Simulation summary

- FeMn3Te4 [#164], (10-10) surface plane, slab thickness = 10.6 Å: GGA-PBEsol magnetic moment per atom 1.57 μB per atom
- cubic nickel monoxide: LDA magnetic moment per atom 0.00 μB per atom
- Co2PtPd [Pmmm], (110) surface, 4.4 Å film: GGA-PBE magnetic moment per atom 1.20 μB per atom
- Co [Fm-3m], (001) surface, 8.8 Å film: vdW-DF-cx magnetic moment per atom 1.66 μB per atom
- CoFe2Mn [#99]: GGA-PBE magnetic moment per atom 1.98 μB per atom
- NiPd2Co [#25], (1 1 0) surface plane, slab thickness = 10.6 Å: r²SCAN magnetic moment per atom 0.88 μB per atom
- FeCrAs [#129]: AM05 (remark: doubtful) magnetic moment per atom 0.32 μB per atom
- L10 MnGa [P4/mmm], (110) surface, 15.3 Å film: GGA-PBE magnetic moment per atom 1.35 μB per atom
- B2 CoTi [#221], (1 1 0) surface plane, slab thickness = 4.2 Å: GGA-PBE magnetic moment per atom 0.00 μB per atom
- RuFe [#227], (0 0 1) surface plane, slab thickness = 3.7 Å: GGA-PBEsol (remark: not the ground state) magnetic moment per atom 1.40 μB per atom
- PdCo2 [#164], (11-20) surface plane, slab thickness = 6.6 Å: LDA magnetic moment per atom 1.30 μB per atom
- CoICl, free-standing 2D crystal: GGA-PBE magnetic moment per atom 0.57 μB per atom
- Ru3CoNb2Ti2 [#69]: GGA-PBEsol magnetic moment per atom 0.24 μB per atom
- CoRu3Mo3 [#160]: GGA-PBEsol magnetic moment per atom 0.11 μB per atom
- rock-salt manganese monoxide, (0 0 1) surface plane, slab thickness = 13.3 Å: GGA-PBE (remark: not the ground state) magnetic moment per atom 2.43 μB per atom
- copper chromium disulfide (CuCrS2) [#160], (11-20) surface plane, slab thickness = 3.5 Å: r²SCAN magnetic moment per atom 0.75 μB per atom
- CrSiTe3 [R-3], sheet, 3 layers: LDA (VWN) magnetic moment per atom 0.60 μB per atom
- FeTiSb, (110)-oriented film, thickness t ≈ 8 Å: PW91 magnetic moment per atom 0.30 μB per atom
- CuNi2I6 [C2/m], sheet, 2 layers: PBE+D3(BJ) (remark: not the ground state) magnetic moment per atom 0.39 μB per atom
- L12 PtFe3 [#221], (1 1 1) surface plane, slab thickness = 4.3 Å: GGA-PBE magnetic moment per atom 2.37 μB per atom
- CrTiSe2 [#164]: GGA-PBEsol magnetic moment per atom 0.86 μB per atom
- hexagonal gadolinium(III) oxide: GGA-PBE magnetic moment per atom 2.80 μB per atom
- güggenite (Cu2MgO3): GGA-PBEsol magnetic moment per atom 0.01 μB per atom
- O'3-sodium nickelate [#12], (1 0 0) surface plane, slab thickness = 10.0 Å: GGA-PBEsol magnetic moment per atom 0.25 μB per atom